DFT results

crystal  case  method  remark  result
CH3C(C)NH2 on the Co/Si-terminated (110) surface of CoSi2  -  rev-vdW-DF2  -  q_ads (Bader) -1.18 e; work function shift on adsorption at 1 adsorbate per 1.21 nm² -1.02 eV; highest adsorbate normal-mode frequency (harmonic approximation) 3589 cm⁻¹
I/NbSi2(10-12) (adatom, Si-terminated surface, preadsorbed F at 16.3 nm⁻²)  simulation cell of 1.53 nm² in the surface plane  rev-vdW-DF2  the surface itself rearranges; the layer rearranges into a higher form than its reference, and a lower one may exist; the layer has a lower arrangement that the search missed; may include a further rebuilding of the surface  q_ads (Bader) -0.27 e; ΔΦ_ads 0.03 eV; highest adsorbate normal-mode frequency (harmonic approximation) 144 cm⁻¹
ScBr3(ads) on (Al,Sc)-terminated Al3Sc(111) with CH3CH(CH2)CH3(ads) already present at 3.4 nm⁻²  simulation cell of 1.16 nm² in the surface plane  rev-vdW-DF2  the layer rearranges into a higher form than its reference, and a lower one may exist  q_ads (Bader) -0.41 e; ΔΦ_ads 0.66 eV; highest adsorbate normal-mode frequency (harmonic approximation) 312 cm⁻¹
Ru(acac)3 adsorbed on Al-terminated RuAl(100) precovered with 2.5 CH3 per nm²  1.61 nm² cell, acac: acetylacetonate  rev-vdW-DF2  -  q_ads (Bader) -2.43 e; ΔΦ_ads -0.61 eV; highest adsorbate normal-mode frequency (harmonic approximation) 3108 cm⁻¹
adsorbed HI on Ir(111) with preadsorbed F at 13.6 atoms/nm²  simulation cell of 1.03 nm² in the surface plane  rev-vdW-DF2  an adsorbed state may be short-lived  q_ads (Bader) 0.69 e; ΔΦ_ads -1.18 eV; highest adsorbate normal-mode frequency (harmonic approximation) 2107 cm⁻¹
SiH3SiHSiH3/Si-terminated TaSi2(10-12) with an I precoverage of 6.5 nm⁻²  simulation cell of 1.53 nm² in the surface plane  rev-vdW-DF2  the surface itself rearranges; the layer rearranges into a higher form than its reference, and a lower one may exist; an adsorbate has partly split; the search may have missed a lower arrangement of the layer  q_ads (Bader) -0.16 e; ΔΦ_ads -0.07 eV; highest adsorbate normal-mode frequency (harmonic approximation) 2183 cm⁻¹
Ti(NMe2)4 adsorbed on bare bixbyite In2O3(111)  coverage 0.56 per nm², intact  r2SCAN+rVV10  -  adsorbate net charge from Bader analysis 0.18 e; change in vacuum level on adsorption -0.84 eV
CH2CH2I(ad) on a Ru(0001) slab preloaded with 2.5 acac ligands per nm²  1.59 nm² cell, acac: acetylacetonate  rev-vdW-DF2  an adsorbed state may be short-lived  q_ads (Bader) -0.16 e; ΔΦ_ads -0.48 eV; highest adsorbate normal-mode frequency (harmonic approximation) 3066 cm⁻¹
SiH3(NMe2) adsorbed on α-cristobalite SiO2(101) with 4.9 OCH3 per nm²  adsorbed without dissociation, 0.61/nm²  r2SCAN+rVV10  at best metastable, as a reacted form is lower in r2SCAN+rVV10  adsorbate net charge from Bader analysis 0.02 e; change in vacuum level on adsorption 0.09 eV
CH3CHOH adsorbed on CH2CHCH2-precovered Mo(110) with 2.7 CH2CHCH2 per nm²  simulation cell of 1.12 nm² in the surface plane  rev-vdW-DF2  -  q_ads (Bader) -0.56 e; ΔΦ_ads -0.30 eV; highest adsorbate normal-mode frequency (harmonic approximation) 3492 cm⁻¹
CO on pristine rutile-type GeO2(110)  adsorbed without dissociation, 0.93/nm²  r2SCAN+rVV10  -  adsorbate net charge from Bader analysis 0.08 e; change in vacuum level on adsorption -0.44 eV
incoming O atom adsorbed on Rh(211) with 7.9 O per nm² already on the surface  simulation cell of 1.78 nm² in the surface plane  rev-vdW-DF2  the layer rearranges into a higher form than its reference, and a lower one may exist  q_ads (Bader) -0.72 e; ΔΦ_ads -0.01 eV; highest adsorbate normal-mode frequency (harmonic approximation) 504 cm⁻¹
Ni(tmeda) adsorbed on Ni/Si-terminated NiSi(010) (axes b < a < c)  tmeda: tetramethylethylenediamine  rev-vdW-DF2  -  q_ads (Bader) -0.11 e; work function shift on adsorption at 1 adsorbate per 1.16 nm² -1.83 eV; highest adsorbate normal-mode frequency (harmonic approximation) 3048 cm⁻¹
SiMe4 adsorbed on Ge(100)-(2×1), with one OH and one H on each dimer, and every OH on the same side of the row  coverage 0.78 per nm², intact  r2SCAN+rVV10  -  adsorbate net charge from Bader analysis 0.00 e; change in vacuum level on adsorption -0.08 eV
SiMe3(NHSiMe3) adsorbed on Si(110), with one H on each top Si atom  adsorbed without dissociation, 0.80/nm²  r2SCAN+rVV10  -  adsorbate net charge from Bader analysis -0.02 e; change in vacuum level on adsorption 0.05 eV
CH3 adsorbed on Si-terminated tetragonal WSi2(112) precovered with 9.6 CO per nm²  1.24 nm² cell  rev-vdW-DF2  the surface itself rearranges; the layer rearranges into a lower form than its reference; the layer has a lower arrangement that the search missed; the search may have missed a lower arrangement of the layer; may include a further rebuilding of the surface; the layer is metastable  q_ads (Bader) -0.55 e; ΔΦ_ads -0.24 eV; highest adsorbate normal-mode frequency (harmonic approximation) 3070 cm⁻¹
Ni(ads) as an atomic adsorbate on Al-terminated NiAl(100)  -  rev-vdW-DF2  -  q_ads (Bader) -1.74 e; work function shift on adsorption at 1 adsorbate per 1.0 nm² 0.16 eV; highest adsorbate normal-mode frequency (harmonic approximation) 167 cm⁻¹
CH3CH2O adsorbed on Pt(111)  -  rev-vdW-DF2  -  q_ads (Bader) -0.33 e; work function shift on adsorption at 1 adsorbate per 1.29 nm² -0.66 eV; highest adsorbate normal-mode frequency (harmonic approximation) 3013 cm⁻¹
CH2CHCH/SiCl-covered δ-Ni2Si(100) (b < a < c, Ni-terminated, 8.6 SiCl/nm²)  simulation cell of 1.05 nm² in the surface plane  rev-vdW-DF2  the surface itself rearranges; the layer rearranges into a higher form than its reference, and a lower one may exist; the layer has a lower arrangement that the search missed  q_ads (Bader) -0.82 e; ΔΦ_ads -0.22 eV; highest adsorbate normal-mode frequency (harmonic approximation) 3164 cm⁻¹
SiH2Cl2 on CoSi(100) (Co/Si termination) precovered by 1,4-diisopropyl-1,4-diazabutadiene at 0.6 per nm²  1.56 nm² cell, iPr-dad: 1,4-diisopropyl-1,4-diazabutadiene  rev-vdW-DF2  an adsorbed state may be short-lived  q_ads (Bader) -0.32 e; ΔΦ_ads 0.36 eV; highest adsorbate normal-mode frequency (harmonic approximation) 2115 cm⁻¹
SiHCl adsorbed on the TiSi2 (131) facet terminated by silicon and titanium (C54 structure, a axis shortest, c axis longest)  -  rev-vdW-DF2  -  q_ads (Bader) -0.61 e; work function shift on adsorption at 1 adsorbate per 1.11 nm² 0.22 eV; highest adsorbate normal-mode frequency (harmonic approximation) 1603 cm⁻¹
cyclo[CCHCHCHCHCH] adsorbed on Ru/Si-terminated CsCl-type RuSi(110) precovered with 12.3 Si per nm²  simulation cell of 0.97 nm² in the surface plane  rev-vdW-DF2  the surface itself rearranges  q_ads (Bader) -0.70 e; ΔΦ_ads -0.50 eV; highest adsorbate normal-mode frequency (harmonic approximation) 3097 cm⁻¹
BF3 adsorbed on the clean GaN(10-10) surface  adsorbed without dissociation, 1.01/nm²  r2SCAN+rVV10  partly dissociated, with a bond stretched by over 18%  adsorbate net charge from Bader analysis -0.09 e; change in vacuum level on adsorption 0.85 eV